DFT results

## BaV3O8 in #11, (001) facet
r2SCAN results
surface energy per unit area: 0.47 J m⁻²